Computed values

compound	functional	remark	Φ<sub>Bn</sub> [eV]	Φ<sub>Bp</sub> [eV]
V<sub>2</sub>H contact to 6H-SiC (0001)	r2SCAN with HSE06 band edges	this method failed its lab check	0.70	2.21